{"compound": "PdSi", "space_group": "Pmmn", "system": "at 1.5 GPa", "method": "r2SCAN meta-GGA", "remark": "doubtful: it includes the strain energy of another functional's geometry", "enthalpy with the Pnma phase taken as zero [meV per atom]": 53.71}